SnGe2SeTe2 (P3m1), (11-20) surface, 8.4 Å film | PBEsol | surface energy per unit area 0.3 J/m²
Nb2AsP (Imm2), (010) surface, 11.9 Å film | r2SCAN+D3(BJ)-ATM | surface energy per unit area 2.9 J/m²
In5NP2As2 (R3m), (11-20) surface, 6.2 Å film | PET-OMat-S (machine-learned potential) | surface energy per unit area 0.5 J/m²
Zn3MgO4 (11-20) surface (P3m1), 6.5 Å thin film | MACE-MPA-0+D3(BJ) (machine-learned potential) | surface energy per unit area 1.3 J/m²
rock salt ZnO (110) surface, 10.7 Å thin film | BLYP (remark: doubtful: it includes the strain energy of another functional's geometry) | surface energy per unit area 1.1 J/m²
LiYSi (10-10) surface (P-62m), 6.0 Å thin film | PET-OMAD-S (machine-learned potential) | surface energy per unit area 1.4 J/m²
Nb (110) surface, 9.2 Å thin film | ADP (force field) | surface energy per unit area 1.6 J/m²; vs experimental value: Nb (Im-3m): mean surface energy = 2.1 J/m² (high temperature, printed temperature unit doubtful)
NbP (110) surface (I41md), 5.9 Å thin film | PET-MAD-S 1.6 (machine-learned potential) | surface energy per unit area 2.2 J/m²
Zn2STe (11-20) surface (P3m1), 6.1 Å thin film | revPBE | surface energy per unit area 0.2 J/m²
GaAs (110) surface, 8.1 Å thin film | LDA (remark: doubtful: it includes the strain energy of another functional's geometry) | surface energy per unit area 0.8 J/m²; vs experimental value: surface energy = 0.73 J/m² (single crystal, (110) face, indentation bend fracture)
Ni4Pt (100) surface (C2/m), 7.2 Å thin film | MACE-MPA-0 (machine-learned potential) | surface energy per unit area 2.2 J/m²
SnHfO4 (100) surface (Cmmm), 6.8 Å thin film | SevenNet-0+D3(BJ) (machine-learned potential) | surface energy per unit area 1.1 J/m²
Mg3SSe2 (11-20) surface (P3m1), 4.1 Å thin film | r2SCAN | surface energy per unit area 0.5 J/m²
YNbO4 (P2/c), (001) surface, 7.9 Å film | MACE-MPA-0+D3(BJ) (machine-learned potential) (remark: doubtful: the cells may differ in a second way, such as a distortion that only some of them made, so their differences needn't come from the stated change) | surface energy per unit area 1.1 J/m²
epsilon-Fe (10-10) surface, 17.0 Å thin film | EAM (force field) | surface energy per unit area 1.5 J/m²; vs experimental value: Fe (phase not stated): mean surface energy = 2.08 J/m² (at the melting point)
WC-type WN (11-20) surface, 8.6 Å thin film | PBE | surface energy per unit area 1.6 J/m²
MgCaC4 (010) surface (Cm), 7.4 Å thin film | PBEsol+D3 (remark: doubtful: it includes the strain energy of another functional's geometry) | surface energy per unit area 0.6 J/m²
cubic SnTe (001) surface, 12.6 Å thin film | PET-OMat-S (machine-learned potential) | surface energy per unit area 0.1 J/m²
purple plague (AuAl2) (Fm-3m), (111) surface, 3.5 Å film | MS2 (remark: doubtful: it includes the strain energy of another functional's geometry) | surface energy per unit area 1.1 J/m²
Hf2TaC3 (I4/mmm), (001) surface, 6.8 Å film | SevenNet-0 (machine-learned potential) | surface energy per unit area 1.7 J/m²
monoclinic AlGaO3 (110) surface, 5.8 Å thin film | PET-OMAD-S (machine-learned potential) | surface energy per unit area 1.2 J/m²
Zr2Si3Ge (100) surface (C2), 4.5 Å thin film | PET-OMat-S (machine-learned potential) | surface energy per unit area 1.4 J/m²
Sn2Si3CGe4 (010) surface (Cm), 7.8 Å thin film | r2SCAN+D3(BJ) (remark: doubtful: it includes the strain energy of another functional's geometry) | surface energy per unit area 0.9 J/m²
AlSc2N3 (001) surface (Immm), 18.5 Å thin film | LDA (remark: doubtful: it includes the strain energy of another functional's geometry) | surface energy per unit area 3.0 J/m²